Simulation summary

[MACE-MPA-0 (machine-learned potential)] Ga₄Al₄Ti₄Cd₃Li [No. 42]: volume = 16.5 Å³ per atom
[r²SCAN] Y5RuIr4 [P4/mmm]: formation energy = -0.77 eV per atom
[HSE03+SOC] NiCo₂Si₃, (11-20) film, roughly 8 Å in thickness, a {110} face of the cubic parent, outermost cobalt substituted with palladium: calculated band gap = 0.00 eV
[vdW-DF-cx] AuRbCsCl [No. 160], (112̄0)-oriented surface, thickness t = 9.6 Å: electron affinity = 1.31 eV
[r2SCAN+SOC] ZnW₄Ta₅ [No. 123], (101)-oriented surface, thickness t = 9.5 Å (remark: doubtful: it includes the strain energy of another functional's geometry): surface energy = 3.44 J/m²
[r2SCAN+rVV10] orthorhombic ruthenium diboride, (100)-oriented surface, thickness t = 5.7 Å (remark: doubtful: it includes the strain energy of another functional's geometry): surface energy = 2.97 J/m²
[DFT-LDA] MgV4O10 [Amm2], W substituting for V (9-fold site), 1 in 12: density of states within about 0.4 eV of the Fermi level = 0.254 states/eV per atom, spin polarisation near the Fermi level = 62.57 %, net spin moment of the cell = 6.972 μB, largest spin moment on one atom = 0.911 μB
[HSE] Ca2B2SiO7 [P-421m], Y substituting for Ca, 1 in 8: calculated widest gap near the Fermi level = 6.267 eV, calculated gap between filled and empty levels = 0.962 eV, net spin moment of the cell = 1 μB, largest spin moment on one atom = 0.267 μB